Calculated properties

## Zr4AlN2 (No. 63), (130) surface
r²SCAN results
WF: 3.63 eV

## LaGeBi (Cmcm), (151) surface
r2SCAN+rVV10 results
WF: 4.04 eV

## La3SnTe2 (C2/c), (131) surface
r2SCAN+rVV10 results
WF: 3.16 eV

## Mn6AlSi (No. 12), (31-2) surface
r²SCAN results
WF: 4.43 eV

## Li2SrZn2Si2 (R-3m), (10-11) surface
r²SCAN results
WF: 2.75 eV

## Mg3TcN4 (No. 31), (120) surface
r²SCAN results
WF: 2.36 eV

## Cu4TeS3 (No. 31), (100) surface
r²SCAN results
WF: 5.45 eV

## Tb4Se5 (I4/m), (130) surface
r²SCAN results
WF: 2.99 eV

## Li5Sn2 (No. 166), (10-11) surface
r2SCAN+rVV10 results
WF: 2.83 eV

## TaB (Cmcm), (131) surface
r²SCAN results
WF: 3.72 eV
expt.: TaB (Cmcm): work function 2.9 eV

## NdRh3H6 (No. 8), (100) surface
r²SCAN results
WF: 4.30 eV

## Ag6Cd (R-3), (40-41) surface
r²SCAN results
WF: 4.16 eV

## LaPd2Al3 (P6/mmm), (11-20) surface
r²SCAN results
WF: 3.88 eV

## Rh3CuAl2 (P-3m1), (10-13) surface
r²SCAN results
WF: 4.74 eV

## Ba2CaSn2N2 (No. 11), (110) surface
r²SCAN results
WF: 3.32 eV

## Ag2Au2In (No. 15), (20-1) surface
r²SCAN results
WF: 4.64 eV